According to harmonic transition-state theory on r²SCAN+rVV10//rev-vdW-DF2, the surface reaction CH<sub>2</sub>(ads) + O(ads) → CH(ads) + OH(ads) on Cu(111) (remark: the same calculation in rev-vdW-DF2 missed its lab check on barriers) has a log10 k<sub>fwd</sub> (s⁻¹ per site, unit coverages) at 200 °C of 2.2, a log10 k<sub>fwd</sub> (s⁻¹ per site, unit coverages) at 300 °C of 4.0, a log10 k<sub>fwd</sub> (s⁻¹ per site, unit coverages) at 400 °C of 5.3 and a base-10 logarithm of the per-site reverse rate constant in s⁻¹ at 300 °C and unit coverages of 3.1. At the harmonic transition-state theory on rev-vdW-DF2 level, the reaction CH3C(CH2)C(CH3)CH2O* → dmbd* + O* on Ru(10-15) (dmbd: 2,3-dimethylbutadiene) (remark: this method missed its lab check on barriers) shows a base-10 logarithm of the forward reaction rate constant in s⁻¹ at 200 °C of 5.3, a base-10 logarithm of the forward reaction rate constant in s⁻¹ at 300 °C of 6.7, a base-10 logarithm of the forward reaction rate constant in s⁻¹ at 400 °C of 7.7 and a base-10 logarithm of the per-site reverse rate constant in s⁻¹ at 300 °C and unit coverages of -5.2. According to harmonic transition-state theory on r²SCAN+rVV10//rev-vdW-DF2, the reaction Mo(N(CH3)2)4* → Mo(N(CH3)2)3* + N(CH3)2* on Mo(110) precovered with 3.4 C2H5 per nm² (1.75 nm² cell) (remark: the same calculation in rev-vdW-DF2 missed its lab check on clean surfaces' barriers; may be too fast, as any rise to the separated fragments isn't counted) has a base-10 logarithm of the forward reaction rate constant in s⁻¹ at 200 °C of 8.7, a base-10 logarithm of the forward reaction rate constant in s⁻¹ at 300 °C of 9.5, a base-10 logarithm of the forward reaction rate constant in s⁻¹ at 400 °C of 10.1 and a log10 γ (reaction probability per gas-phase collision with the surface, no blocking by the layer, 300 °C) of 0.0. At the harmonic transition-state theory on optB88-vdW//rev-vdW-DF2 level, the reaction HCl* → Cl* + H* on Si-terminated tetragonal MoSi2(112) precovered with 4.8 Cl per nm² (1.24 nm² cell) (remark: the same calculation in rev-vdW-DF2 missed its lab check on clean surfaces' barriers; the surface itself rearranges; the layer rearranges into a higher form than its reference, and a lower one may exist) shows a base-10 logarithm of the forward reaction rate constant in s⁻¹ at 200 °C of 7.6, a base-10 logarithm of the forward reaction rate constant in s⁻¹ at 300 °C of 8.4, a base-10 logarithm of the forward reaction rate constant in s⁻¹ at 400 °C of 9.1, a base-10 logarithm of the per-site reverse rate constant in s⁻¹ at 300 °C and unit coverages of 0.8 and a log10 γ (reaction probability per gas-phase collision with the surface, no blocking by the layer, 300 °C) of -4.2. According to harmonic transition-state theory on r²SCAN+rVV10//rev-vdW-DF2, CH<sub>3</sub>CO* → CH<sub>3</sub>* + CO* on Ir(111) (remark: the same calculation in rev-vdW-DF2 missed its lab check on barriers) has a base-10 logarithm of the forward reaction rate constant in s⁻¹ at 200 °C of -0.7, a base-10 logarithm of the forward reaction rate constant in s⁻¹ at 300 °C of 1.7, a base-10 logarithm of the forward reaction rate constant in s⁻¹ at 400 °C of 3.4 and a base-10 logarithm of the per-site reverse rate constant in s⁻¹ at 300 °C and unit coverages of -4.7. According to harmonic transition-state theory on r²SCAN+rVV10//rev-vdW-DF2, the reaction Ir(cyclo[C(CHCH3)CHCHCHCH])* → Ir* + cyclo[C(CHCH3)CHCHCHCH]* on Si-terminated IrSi(011) (axes b < a < c) (remark: the same calculation in rev-vdW-DF2 missed its lab check on barriers; the saddle is mainly another motion than the bond's breaking) has a base-10 logarithm of the forward reaction rate constant in s⁻¹ at 200 °C of -7.8, a base-10 logarithm of the forward reaction rate constant in s⁻¹ at 300 °C of -4.1, a base-10 logarithm of the forward reaction rate constant in s⁻¹ at 400 °C of -1.6 and a base-10 logarithm of the per-site reverse rate constant in s⁻¹ at 300 °C and unit coverages of 10.7. At the harmonic transition-state theory on r²SCAN+rVV10//rev-vdW-DF2 level, SiH<sub>3</sub>Cl* → SiH<sub>3</sub>* + Cl* on Si-terminated C54-TiSi<sub>2</sub>(111) (8.8 preadsorbed Si/nm²) (1.36 nm² cell) (remark: the same calculation in rev-vdW-DF2 missed its lab check on clean surfaces' barriers) shows a base-10 logarithm of the forward reaction rate constant in s⁻¹ at 200 °C of 4.8, a base-10 logarithm of the forward reaction rate constant in s⁻¹ at 300 °C of 5.9, a base-10 logarithm of the forward reaction rate constant in s⁻¹ at 400 °C of 6.8, a base-10 logarithm of the per-site reverse rate constant in s⁻¹ at 300 °C and unit coverages of 1.0 and a log10 of the reactive uptake coefficient per gas-surface collision at T = 300 °C of -6.5. At the harmonic transition-state theory on rev-vdW-DF2 level, the reaction Al(N(CH3)2)(hfac)* → Al(hfac)* + N(CH3)2* on Al-terminated θ-CuAl2(001) (hfac: hexafluoroacetylacetonate) (remark: this method missed its lab check on barriers; the barrier may be far too high, as the path may not begin at the reactant's lowest pose) shows a base-10 logarithm of the forward reaction rate constant in s⁻¹ at 200 °C of -0.4, a base-10 logarithm of the forward reaction rate constant in s⁻¹ at 300 °C of 2.0, a base-10 logarithm of the forward reaction rate constant in s⁻¹ at 400 °C of 3.7 and a base-10 logarithm of the per-site reverse rate constant in s⁻¹ at 300 °C and unit coverages of 9.1. At the harmonic transition-state theory on optB88-vdW//rev-vdW-DF2 level, the reaction Ta((CH3)3CN)(N(CH3)2)2(NH2)* + H* → Ta((CH3)3CN)(N(CH3)2)(NH2)* + HN(CH3)2* on N-terminated ε-TaN(10-11) (remark: the same calculation in rev-vdW-DF2 missed its lab check on barriers; a lower minimum lies just before the saddle) shows a log10 k<sub>fwd</sub> (s⁻¹ per site, unit coverages) at 200 °C of -1.0, a log10 k<sub>fwd</sub> (s⁻¹ per site, unit coverages) at 300 °C of 1.9 and a log10 k<sub>fwd</sub> (s⁻¹ per site, unit coverages) at 400 °C of 3.8. According to harmonic transition-state theory on RPBE//rev-vdW-DF2, the fragmentation of adsorbed CHCCH into CHC and CH adspecies on Si-terminated TaSi<sub>2</sub>(10-12) (remark: the surface itself rearranges) has a base-10 logarithm of the forward reaction rate constant in s⁻¹ at 200 °C of 0.6, a base-10 logarithm of the forward reaction rate constant in s⁻¹ at 300 °C of 2.8, a base-10 logarithm of the forward reaction rate constant in s⁻¹ at 400 °C of 4.4 and a base-10 logarithm of the per-site reverse rate constant in s⁻¹ at 300 °C and unit coverages of 1.0. According to harmonic transition-state theory on RPBE//rev-vdW-DF2, CHOH_ad → COH_ad + H_ad on PtSi (011) (Si-terminated, axes b < a < c) has a base-10 logarithm of the forward reaction rate constant in s⁻¹ at 200 °C of -3.0, a base-10 logarithm of the forward reaction rate constant in s⁻¹ at 300 °C of -0.2 and a base-10 logarithm of the forward reaction rate constant in s⁻¹ at 400 °C of 1.7. According to harmonic transition-state theory on r²SCAN+rVV10//rev-vdW-DF2, the loss of one H atom from adsorbed NHNH to the Ni(111) surface, leaving NHN* and H* (remark: the same calculation in rev-vdW-DF2 missed its lab check on barriers) has a base-10 logarithm of the forward reaction rate constant in s⁻¹ at 200 °C of 3.1, a base-10 logarithm of the forward reaction rate constant in s⁻¹ at 300 °C of 4.9, a base-10 logarithm of the forward reaction rate constant in s⁻¹ at 400 °C of 6.2, a base-10 logarithm of the per-site reverse rate constant in s⁻¹ at 300 °C and unit coverages of 4.0 and a log10 of the reactive uptake coefficient per gas-surface collision at T = 300 °C of 0.0. At the harmonic transition-state theory on optB88-vdW//rev-vdW-DF2 level, *N<sub>2</sub>H<sub>4</sub> + *Cl → *NH<sub>2</sub>NH + *HCl on the mixed N/Ti-terminated TiN(100) surface (remark: the same calculation in rev-vdW-DF2 missed its lab check on barriers; freeing the products takes more than this barrier; only an estimate, as no saddle converged; a reactant or product has no intact minimum) shows a log10 k<sub>fwd</sub> (s⁻¹ per site, unit coverages) at 200 °C of -0.8, a log10 k<sub>fwd</sub> (s⁻¹ per site, unit coverages) at 300 °C of 1.9 and a log10 k<sub>fwd</sub> (s⁻¹ per site, unit coverages) at 400 °C of 3.8. At the harmonic transition-state theory on rev-vdW-DF2 level, the reaction Al(CH3)3* → Al(CH3)2* + CH3* on Al-terminated RuAl(100) precovered with 2.8 CH3 per nm² (1.07 nm² cell) (remark: this method missed its lab check on clean surfaces' barriers; may be too fast, as any rise to the separated fragments isn't counted) shows a base-10 logarithm of the forward reaction rate constant in s⁻¹ at 200 °C of 3.1, a base-10 logarithm of the forward reaction rate constant in s⁻¹ at 300 °C of 4.9, a base-10 logarithm of the forward reaction rate constant in s⁻¹ at 400 °C of 6.2 and a log10 γ (reaction probability per gas-phase collision with the surface, no blocking by the layer, 300 °C) of -0.8. At the harmonic transition-state theory on optB88-vdW//rev-vdW-DF2 level, the loss of one I atom from adsorbed CH<sub>3</sub>I to the W(110) surface, leaving CH<sub>3</sub>* and I* (remark: the same calculation in rev-vdW-DF2 missed its lab check on barriers) shows a base-10 logarithm of the forward reaction rate constant in s⁻¹ at 200 °C of 10.3, a base-10 logarithm of the forward reaction rate constant in s⁻¹ at 300 °C of 10.8, a base-10 logarithm of the forward reaction rate constant in s⁻¹ at 400 °C of 11.1, a base-10 logarithm of the per-site reverse rate constant in s⁻¹ at 300 °C and unit coverages of -6.9 and a log10 of the reactive uptake coefficient per gas-surface collision at T = 300 °C of 0.0. According to harmonic transition-state theory on rev-vdW-DF2, the dissociation of adsorbed RhF into adsorbed Rh and F on Rh(111) with 15.9 preadsorbed Si atoms per nm² (1.01 nm² cell) (remark: this method missed its lab check on clean surfaces' barriers) has a base-10 logarithm of the forward reaction rate constant in s⁻¹ at 200 °C of 10.0, a base-10 logarithm of the forward reaction rate constant in s⁻¹ at 300 °C of 10.4, a base-10 logarithm of the forward reaction rate constant in s⁻¹ at 400 °C of 10.7 and a base-10 logarithm of the per-site reverse rate constant in s⁻¹ at 300 °C and unit coverages of 5.4.